4H-CSi, antimony on the silicon site (Sb_Si), 4H, hex. Si site, net charge +1, 1E+20 defects/cc, 300 K, relaxation-time approx., excl. free-carrier scattering / PBEsol (partly with r2SCAN force constants) + T-matrix and Boltzmann transport (remark: the same calculation in r2SCAN missed its lab check on dopants that give free carriers; the defect's scattering is probably a little low; from a small supercell, whose images affect the defect strongly) / ν at 50% cumulative κL 2.6 THz / phonon mean free path at 50% cumulative thermal conductivity 700 nm
the reaction Rh(acac)3* + H* → Rh(acac)2* + Hacac* on Al/Rh-terminated RhAl(110), Hacac: acetylacetone (enol), acac: acetylacetonate / r2SCAN+rVV10//rev-vdW-DF2 (remark: the same calculation in rev-vdW-DF2 missed its lab check; a lower path, on which other bonds change too, may exist; only an estimate, as no saddle converged) / Ea relative to separately adsorbed reactants 0.97 eV
hydroxylated α-Al2O3(0001), with 15.3 bridging OH per nm², reaction O-H* + SiH2(NEt2)2 → O-SiH2(NEt2)* + HNEt2 (first ligand exchange), 1.37 nm² cell / transition-state theory on ωB97M-V//r2SCAN+rVV10 (remark: r2SCAN+rVV10 missed its lab check on barriers) / common logarithm of the rate constant in s⁻¹ for the adsorbed reactant to cross the barrier at 100 °C 3.1 / common logarithm of the rate constant in s⁻¹ for the adsorbed reactant to cross the barrier at 200 °C 4.9 / common logarithm of the rate constant in s⁻¹ for the adsorbed reactant to cross the barrier at 300 °C 6.2 / common logarithm of the rate constant in s⁻¹ for the adsorbed reactant to cross the barrier at 400 °C 7.0
SiCl4 adsorbed on Si(111), with one OH on each top Si atom, coverage 0.87 per nm², intact / r2SCAN+rVV10 (remark: an idealized termination) / net atoms-in-molecules (Bader) charge on the adsorbate 0.02 e / adsorbate-induced shift of the vacuum level -0.03 eV
β-Si3N4(0001) with 6.0 NH2 and 6.0 NH per nm², C atom (in C7H14HfN3; bonded to 3 H and N; one of 2 alike) of the adsorbed product of the step N-Hf(C5H5)(NMe2)2* + N2H4 → N-Hf(C5H5)(NMe2)(NHNH2)* + HNMe2 (earlier: HfCp(NMe2)3 binds at N-H and loses NMe2 as HNMe2), coverage 0.67 per nm² / HSE06 ΔSCF on r2SCAN+rVV10 geometries (remark: not checked against measurements; the product may have lower forms) / C 1s core-level shift (CLS) from the C site with 3 H and one N as bonded neighbors in gas-phase Hf(C5H5)(NMe2)3 -1.14 eV
fluorosilicate glass (SiOF) with 7% F (modelled as Si36F8O68), reaction Si-O + HF → Si-F + H-O of one molecule with one Si-O bond, at one 1.62 Å bond picked as typical, with the attacked Si bonded to 4 O, and the leaving O to 2 Si at an angle of 142° to the bond / r2SCAN on r2SCAN+rVV10 geometries (remark: the same calculation in r2SCAN+rVV10 missed its lab check on reaction energies; the glass is a bond-switching model) / product-state energy with the free molecule plus empty glass as the zero of energy (negative = more stable) 0.18 eV
Ga2O3 in the amorphous phase, O atom (bonded to 4 Ga; 3.14 Å from the defect) at an O vacancy holding one H (charge +1; as H on metal; the missing O was bonded to 3 Ga; nearest metals Ga at 1.9 Å, Ga at 2.2 Å, Ga at 2.3 Å, Ga at 3.3 Å and Ga at 3.7 Å) / r2SCAN meta-GGA (remark: not checked against measurements; a learned potential made the glass; without the cell's charged background, about 0.2 eV higher per unit of positive charge; with the core hole its sign may differ) / initial-state O 1s core-level binding energy shift relative to the O average in the defect-free film 0.62 eV / O 1s binding energy shift without final-state effects, relative to the same atom in the absence of the defect -0.04 eV
aqueous conversion of [Sb(NH2OH)(OH)3] (seesaw, singlet, ligand bound by 1 amine N, protonated at O on N) to [Sb(NH2O)(OH)2(H2O)] (seesaw, singlet, ligand bound by 1 O on N), balanced by liquid water; ligand, in any protonation state: hydroxylamine / ωB97M-V/SMD//B3LYP-D4 with no outer waters (remark: not checked against measurements) / standard Gibbs free energy change at 25 °C 8.5 kJ mol⁻¹
Al in Fm-3m, no. 225, [011]-oriented step edge on the (100) face, unreconstructed, monatomic step, from vicinal (11 -1 1), terrace width 15.6 Å / GGA-PBEsol (remark: the same calculation in r2SCAN+rVV10 missed its lab check; not converged with the slab's thickness or the k-mesh) / step formation energy E_step per unit cell along the step 133 meV / step energy per unit length 46.9 meV/Å
oxygen vacancy in 1:3:2 amorphous In-Ga-Zn oxide (In:Ga:Zn cation ratio), N = 168 atoms, sample 2 / HSE06 hybrid DFT (remark: a learned potential made the glass; not checked against measurements; the RPA puts such levels lower in energy; corrected for the glass's own relaxation) / Ec − E(+2/0), lowest-energy site for each charge state -0.05 eV
the reaction SiH2CH3* → CH3* + SiH2* on Ni(111) / optB88-vdW//rev-vdW-DF2 (remark: the same calculation in rev-vdW-DF2 missed its lab check) / activation energy from the adsorbed reactant 0.99 eV
gaseous Ti(NMe2)(OiPr)3 / PBE0-D3(BJ) / dipole moment 0.85 D / HOMO level -6.13 eV / calculated H-L gap 5.65 eV / zero point energy 988.2 kJ mol⁻¹ / standard molar entropy S°_m(298 K) 678 J/(mol K) / harmonic wavenumber of the strongest infrared band 1177 1/cm